DFT results

the gas-phase dissociative electron attachment e⁻ + PH(SiH3) → P(SiH3) + H⁻ was studied in r²SCAN-D4//ωB97X-D3(BJ) (remark: not checked against measurements), where its 0 K thermochemical threshold energy equals 2.54 eV. the gas-phase electron-impact dissociative ionization Zr(OH) + e⁻ → OH⁺ + Zr + 2e⁻ was studied in PBE0-D3(BJ)//ωB97X-D3(BJ) (remark: not checked against measurements; an atom's spin-orbit lowering may be too small), where its 0 K thermochemical threshold energy equals 18.10 eV. Within CCSD(T)//ωB97X-D3(BJ), the gas-phase dissociative electron attachment e⁻ + HfMeCl3 → HfCl3⁻ + CH3 (remark: not checked against measurements) is found to have a 0 K thermochemical threshold energy of 1.89 eV. Within B2GP-PLYP-D3(BJ)//ωB97X-D3(BJ), dissociative ionization of gaseous Al(SH)<sub>2</sub> to Al(SH)⁺ + SH + 2e⁻ by electron impact (remark: not checked against measurements) is found to have a 0 K thermochemical threshold energy of 10.74 eV.